Computed values

(001)-oriented TaSn surface (space group P2_13), 13.5 Å film; PBEsol; calculated Eg 0.0 eV